r²SCAN+rVV10 gives the reaction HfCl4 → HfCl3* + Cl* at a full inhibitor layer of 1-hexyne (bound by BuCCH + OH* → C6H9* + H2O; 5.0 per nm²), less one molecule per cell, on amorphous HfO₂ surface bearing 6.7 OH groups per nm² (1.19 nm² surface unit cell) (remark: not checked against measurements; one patch of a glass that a learned potential made; the top may be a constrained point on the way into the layer) a transition-state energy (relative to the separated reactants) of -0.24 eV and a shift of the transition-state energy by the inhibitor (inhibited less uninhibited surface, each at its best site) of 2.03 eV.

optB88-vdW//r²SCAN+rVV10 predicts that the reaction Ru(tmm)(CO)3 → Ru(tmm)(CO)3* (between the inhibitors; Ru(tmm)(CO)3 = tricarbonyl(trimethylenemethane)ruthenium) at a full inhibitor layer of (3-aminopropyl)triethoxysilane (bound by APTES → SiC9H22NO3* + ½ H2; 1.3 per nm²) on bare (0001) face of ruthenium (1.57 nm² surface unit cell) (remark: not checked against measurements; the top may be a constrained point on the way into the layer) has a transition-state energy (relative to the separated reactants) of -0.27 eV and an activation barrier (from the adsorbed state) of 0.47 eV.